First-principles data

TASK on r2SCAN geometries predicts that 4H-SiC (P63mc) with Bi on 2.78% of the C sites (1.3×10²¹ cm⁻³) (periodic array of neutral dopants, site beside 4 Si (hexagonal), at the undoped r2SCAN lattice, site symmetry 3m, no spin-orbit coupling) (remark: not checked against measurements; another form is close in energy, and other methods may prefer it; the valence band edge is ill-defined) has a computed mean energy of the lowest majority-spin impurity band in the gap (above the valence band edge) of 0.27 eV, a computed bottom of the lowest majority-spin impurity band in the gap (above the valence band edge) of 0.01 eV, a computed top of the lowest majority-spin impurity band in the gap (above the valence band edge) of 0.99 eV, a filling of the lowest majority-spin impurity band in the gap of 100 %, a share on Bi of the lowest majority-spin impurity band in the gap of 29 % and a share on Bi's neighbors of the lowest majority-spin impurity band in the gap of 14 %.

LAK on r2SCAN geometries predicts that SnO2:Mo (P42/mnm, 4.17% of the Sn sublattice, [Mo] = 1.1×10²¹ cm⁻³) (non-SOC calculation, ordered array of neutral impurities, host at its undoped r2SCAN lattice constants) (remark: not checked against measurements) has a computed mean energy of the lowest majority-spin impurity band in the gap (above the valence band edge) of 1.28 eV, a computed bottom of the lowest majority-spin impurity band in the gap (above the valence band edge) of 1.28 eV, a computed top of the lowest majority-spin impurity band in the gap (above the valence band edge) of 1.29 eV, a filling of the lowest majority-spin impurity band in the gap of 100 %, a share on Mo of the lowest majority-spin impurity band in the gap of 76 % and a share on Mo's neighbors of the lowest majority-spin impurity band in the gap of 9 %.

HSE06 on r2SCAN geometries predicts that 3C-SiC (space group F-43m) doped with 1.8×10²¹ cm⁻³ Al occupying 3.7% of the C sites (non-SOC calculation, ordered array of neutral impurities, host at its undoped r2SCAN lattice constants) (remark: not checked against measurements; the valence band edge is ill-defined) has a computed mean energy of the lowest majority-spin impurity band in the gap (above the valence band edge) of 0.33 eV, a computed bottom of the lowest majority-spin impurity band in the gap (above the valence band edge) of 0.07 eV, a computed top of the lowest majority-spin impurity band in the gap (above the valence band edge) of 1.60 eV, a filling of the lowest majority-spin impurity band in the gap of 100 %, a share on Al of the lowest majority-spin impurity band in the gap of 24 % and a share on Al's neighbors of the lowest majority-spin impurity band in the gap of 37 %.

r2SCAN meta-GGA gives Si-substituted GaN (P63mc, N-site dopant fraction 2.78%, dopant concentration 1.2×10²¹ cm⁻³) (non-SOC calculation, ordered array of neutral impurities, host at its undoped r2SCAN lattice constants) (remark: not checked against measurements; the valence band edge is ill-defined) a computed mean energy of the lowest majority-spin impurity band in the gap (above the valence band edge) of 0.39 eV, a computed bottom of the lowest majority-spin impurity band in the gap (above the valence band edge) of 0.15 eV, a computed top of the lowest majority-spin impurity band in the gap (above the valence band edge) of 0.61 eV, a filling of the lowest majority-spin impurity band in the gap of 100 %, a share on Si of the lowest majority-spin impurity band in the gap of 22 % and a share on Si's neighbors of the lowest majority-spin impurity band in the gap of 28 %.